Simulation summary

* tetragonal LaNiO₂ (lanthanum nickel oxide) (P4/mmm, no. 123), K_La center, 1-in-8 replacement: r2SCAN (remark: doubtful) spin polarisation near the Fermi level 14.00 %
* cubic intermetallic Co₃Ni (Pm3̄m, no. 221), (111) face, film thickness 10.0 Å: r2SCAN (remark: doubtful) spin polarisation near the Fermi level -74.42 %
* monoclinic intermetallic MnAu₂Ag₆ (C2/m, no. 12): r2SCAN+rVV10 (remark: doubtful) spin polarisation near the Fermi level -14.78 %
* orthorhombic intermetallic CoFe (Cmme, no. 67), (010) face, film thickness 4.0 Å: PBEsol spin polarisation near the Fermi level -64.50 %, largest spin moment on one atom 2.725 μB
* double perovskite Ba₂NiOsO₆, Y_Ba center, 1-in-8 replacement: HSE06 spin polarisation near the Fermi level 99.97 %, net spin moment of the cell 17 μB, largest spin moment on one atom 1.774 μB
* hexagonal intermetallic HfCo₂Ga (P6₃/mmc, no. 194), neutral Va_Co center, supercell size: 32 atoms: r2SCAN spin polarisation near the Fermi level -17.68 %, largest spin moment on one atom 1.254 μB
* cubic perovskite BaFeO₃: WC (remark: doubtful) spin polarisation near the Fermi level -18.34 %
* L21 MnCo₂Sn: LDA (remark: doubtful: the average over energy may be far from the value at the Fermi level itself, and can even change the other way) spin polarisation near the Fermi level 27.91 %
* monoclinic HfNb₂TiO₈ (hafnium niobium titanium oxide) (C2, no. 5): r2SCAN (remark: doubtful) spin polarisation near the Fermi level 47.64 %
* MnZnSnO4 (Imma), Pb substituting for Sn, 1 in 4: PBEsol (remark: doubtful: the cell may not be fully relaxed) spin polarisation near the Fermi level 2.65 %, net spin moment of the cell 0.159 μB, largest spin moment on one atom 3.697 μB
* tetragonal intermetallic PtNi₄Cu₄ (I4/mmm, no. 139), (100) face, film thickness 3.8 Å: r2SCAN (remark: doubtful) spin polarisation near the Fermi level -49.20 %
* trigonal intermetallic CoAl₅ (P3̄m1, no. 164), (112̄0) face, film thickness 8.4 Å: r2SCAN spin polarisation near the Fermi level -17.10 %, largest spin moment on one atom 1.372 μB
* trigonal V₃MnGa₂C₂ (vanadium manganese gallium carbide) (P3m1, no. 156), Pb_Ga center (next to 6 Ga and 6 V), Pb doping level: 25%: LDA spin polarisation near the Fermi level 7.67 %
* tetragonal BaMnPF (P4/nmm, no. 129), neutral Va_Mn center, supercell size: 32 atoms: r2SCAN (remark: doubtful: the average over energy may be far from the value at the Fermi level itself, and can even change the other way) spin polarisation near the Fermi level 64.94 %
* Zr2MnIr2NiAl2 (P-4m2), neutral Ir vacancy (site 2 of 2), 32-atom cell: r2SCAN spin polarisation near the Fermi level 1.09 %, largest spin moment on one atom 3.878 μB
* Zr3CoAl3Sn2 (P-62m), (10-10) surface, 6.0 Å film: HSEsol spin polarisation near the Fermi level 17.29 %, largest spin moment on one atom 0.948 μB